DFT results

Within harmonic transition-state theory on optB88-vdW//rev-vdW-DF2, the reaction of adsorbed cyclo[CH(O)CH₂CH₂CHCHCH] with adsorbed O to adsorbed cyclo[CCHCH(O)CH₂CH₂CH] and OH on Ru(0001) (remark: the same calculation in rev-vdW-DF2 missed its lab check on barriers) is found to have a log10 k_fwd (s⁻¹ per site, unit coverages) at 200 °C of -3.9, a log10 k_fwd (s⁻¹ per site, unit coverages) at 300 °C of -0.9, a log10 k_fwd (s⁻¹ per site, unit coverages) at 400 °C of 1.3 and a log10 kb (s⁻¹ per site, unit coverages) at 300 °C of 5.5.
the reaction CNH2* → CNH* + H* on Co(0001) was studied in harmonic transition-state theory on RPBE//rev-vdW-DF2, where its lg(k_fwd/s⁻¹) at 200 °C equals -0.2, its lg(k_fwd/s⁻¹) at 300 °C equals 2.0, its lg(k_fwd/s⁻¹) at 400 °C equals 3.5 and its log10 kb (s⁻¹ per site, unit coverages) at 300 °C equals 2.1.
Within harmonic transition-state theory on optB88-vdW//rev-vdW-DF2, the elementary step CCHCHCCHC* → CHCCHCHC* + C* on the Si termination of C49-TiSi₂(021) in the a < c < b cell setting (remark: the same calculation in rev-vdW-DF2 missed its lab check on barriers) is found to have a lg(k_fwd/s⁻¹) at 200 °C of -3.9, a lg(k_fwd/s⁻¹) at 300 °C of -0.9, a lg(k_fwd/s⁻¹) at 400 °C of 1.2 and a log10 kb (s⁻¹ per site, unit coverages) at 300 °C of -2.6.
Within harmonic transition-state theory on rev-vdW-DF2, HCOOH* → CHOH* + O* on Mo(110) with 10.7 × 10¹⁴ O atoms/cm² present beforehand (1.12 nm² cell) (remark: this method missed its lab check on clean surfaces' barriers; the layer rearranges into a lower form than its reference; the layer has a lower arrangement that the search missed; the barrier may be far too high, as the path may not begin at the reactant's lowest pose; counts from the reactant's rearranged layer; the top may be too high, as its layer is in a higher form than the reactant's) is found to have a lg(k_fwd/s⁻¹) at 200 °C of 0.5, a lg(k_fwd/s⁻¹) at 300 °C of 2.6 and a lg(k_fwd/s⁻¹) at 400 °C of 4.1.
Within harmonic transition-state theory on rev-vdW-DF2, IrH(PF₃)₂* -> Ir(PF₃)₂* + H* on IrSi(011) with Si termination, in the b < a < c setting (remark: this method missed its lab check on barriers) is found to have a lg(k_fwd/s⁻¹) at 200 °C of 8.7, a lg(k_fwd/s⁻¹) at 300 °C of 9.5, a lg(k_fwd/s⁻¹) at 400 °C of 10.1 and a log10 kb (s⁻¹ per site, unit coverages) at 300 °C of 8.4.
Within harmonic transition-state theory on RPBE//rev-vdW-DF2, the reaction Co(tmeda)Cl2* → Co(tmeda)Cl* + Cl* on Co/Si-terminated CoSi(100) (tmeda: tetramethylethylenediamine) is found to have a lg(k_fwd/s⁻¹) at 200 °C of 11.3, a lg(k_fwd/s⁻¹) at 300 °C of 11.6, a lg(k_fwd/s⁻¹) at 400 °C of 11.7, a log10 kb (s⁻¹ per site, unit coverages) at 300 °C of 11.9 and a log10 of the probability of reaction per surface impingement from the gas at 300 °C of -0.3.
NH₃* + Cl* → NH₂* + HCl* on RhAl(110) (Al/Rh termination) was studied in harmonic transition-state theory on RPBE//rev-vdW-DF2 (remark: only an estimate, as no saddle converged), where its log10 k_fwd (s⁻¹ per site, unit coverages) at 200 °C equals -2.7, its log10 k_fwd (s⁻¹ per site, unit coverages) at 300 °C equals -0.1, its log10 k_fwd (s⁻¹ per site, unit coverages) at 400 °C equals 1.7 and its log10 kb (s⁻¹ per site, unit coverages) at 300 °C equals 8.9.
Within harmonic transition-state theory on optB88-vdW//rev-vdW-DF2, splitting of chemisorbed SiBr₃Cl into adsorbed SiBr₃ and a chlorine adatom on Si-terminated NbSi₂(101̄2) (remark: the same calculation in rev-vdW-DF2 missed its lab check on barriers; the path may rise further; only an estimate, as no saddle converged) is found to have a lg(k_fwd/s⁻¹) at 200 °C of 7.7, a lg(k_fwd/s⁻¹) at 300 °C of 8.5, a lg(k_fwd/s⁻¹) at 400 °C of 9.1, a log10 kb (s⁻¹ per site, unit coverages) at 300 °C of -2.6 and a log10 of the probability of reaction per surface impingement from the gas at 300 °C of -3.5.
the reaction Al(CH3CH(CH2)CH3)2(CH3CH(CH3)O)* → Al(CH3CH(CH2)CH3)(CH3CH(CH3)O)* + CH3CH(CH2)CH3* on Al-terminated Al3Ti(110) was studied in harmonic transition-state theory on r2SCAN+rVV10//rev-vdW-DF2 (remark: the same calculation in rev-vdW-DF2 missed its lab check on barriers; no saddle, as the path falls straight to the products), where its lg(k_fwd/s⁻¹) at 200 °C equals 12.7, its lg(k_fwd/s⁻¹) at 300 °C equals 12.6, its lg(k_fwd/s⁻¹) at 400 °C equals 12.5, its log10 kb (s⁻¹ per site, unit coverages) at 300 °C equals 10.3 and its log10 of the probability of reaction per surface impingement from the gas at 300 °C equals 0.0.
Within harmonic transition-state theory on r2SCAN+rVV10//rev-vdW-DF2, the dissociation of adsorbed CH₃CN into adsorbed CH₂CN and H on Ni(111) (remark: the same calculation in rev-vdW-DF2 missed its lab check on barriers) is found to have a lg(k_fwd/s⁻¹) at 200 °C of 4.0, a lg(k_fwd/s⁻¹) at 300 °C of 5.5, a lg(k_fwd/s⁻¹) at 400 °C of 6.7, a log10 kb (s⁻¹ per site, unit coverages) at 300 °C of 7.2 and a log10 of the probability of reaction per surface impingement from the gas at 300 °C of 0.0.
Within harmonic transition-state theory on RPBE//rev-vdW-DF2, the reaction CH2CNCH2* → CH2CN* + CH2* on Si-terminated NiSi2(111) is found to have a lg(k_fwd/s⁻¹) at 200 °C of 5.9, a lg(k_fwd/s⁻¹) at 300 °C of 7.4, a lg(k_fwd/s⁻¹) at 400 °C of 8.5 and a log10 kb (s⁻¹ per site, unit coverages) at 300 °C of 5.7.
Within harmonic transition-state theory on r2SCAN+rVV10//rev-vdW-DF2, the surface reaction CCHCHCHCCHCH₂CO* + O* ⟶ CCHCHCHCCCH₂CO* + OH* on the Rh(211) slab (remark: the same calculation in rev-vdW-DF2 missed its lab check on barriers; the slab's lower magnetic state isn't used) is found to have a log10 k_fwd (s⁻¹ per site, unit coverages) at 200 °C of -2.3, a log10 k_fwd (s⁻¹ per site, unit coverages) at 300 °C of 0.5, a log10 k_fwd (s⁻¹ per site, unit coverages) at 400 °C of 2.5 and a log10 kb (s⁻¹ per site, unit coverages) at 300 °C of -3.3.
the surface reaction RuCl₂(CO)₃(ads) + SiCl₃(ads) → RuCl(CO)₃(ads) + SiCl₄(ads) on the Ru/Si-terminated (110) surface of CsCl-type RuSi was studied in harmonic transition-state theory on rev-vdW-DF2 (remark: this method missed its lab check on barriers; only an estimate, as no saddle converged; further bonds break past the saddle), where its log10 k_fwd (s⁻¹ per site, unit coverages) at 200 °C equals 3.5, its log10 k_fwd (s⁻¹ per site, unit coverages) at 300 °C equals 5.3, its log10 k_fwd (s⁻¹ per site, unit coverages) at 400 °C equals 6.6 and its log10 kb (s⁻¹ per site, unit coverages) at 300 °C equals 13.1.
cleavage of adsorbed cyclo[CH(SiI)CHCHCHCH] into adsorbed cyclopentadienyl and adsorbed SiI on the Si-terminated Mo₃Si(110) surface was studied in harmonic transition-state theory on optB88-vdW//rev-vdW-DF2 (remark: the same calculation in rev-vdW-DF2 missed its lab check on barriers; the barrier may be far too high, as the path may not begin at the reactant's lowest pose; no saddle was found on the path), where its lg(k_fwd/s⁻¹) at 200 °C equals 5.8, its lg(k_fwd/s⁻¹) at 300 °C equals 7.2, its lg(k_fwd/s⁻¹) at 400 °C equals 8.2 and its log10 kb (s⁻¹ per site, unit coverages) at 300 °C equals 6.1.
Within harmonic transition-state theory on optB88-vdW//rev-vdW-DF2, splitting of chemisorbed SiHF₂ into adsorbed SiHF and a fluorine adatom on Si-terminated MoSi₂(112) with the tetragonal structure (remark: the same calculation in rev-vdW-DF2 missed its lab check on barriers; the saddle is mainly another motion than the bond's breaking) is found to have a lg(k_fwd/s⁻¹) at 200 °C of 7.1, a lg(k_fwd/s⁻¹) at 300 °C of 8.0, a lg(k_fwd/s⁻¹) at 400 °C of 8.6 and a log10 kb (s⁻¹ per site, unit coverages) at 300 °C of 7.2.
Within harmonic transition-state theory on r2SCAN+rVV10//rev-vdW-DF2, splitting of chemisorbed CHNH₂ into adsorbed CNH₂ and a hydrogen adatom on Al-terminated Al₃Ta(110) (remark: the same calculation in rev-vdW-DF2 missed its lab check on barriers) is found to have a lg(k_fwd/s⁻¹) at 200 °C of 4.5, a lg(k_fwd/s⁻¹) at 300 °C of 6.1, a lg(k_fwd/s⁻¹) at 400 °C of 7.3 and a log10 kb (s⁻¹ per site, unit coverages) at 300 °C of 12.5.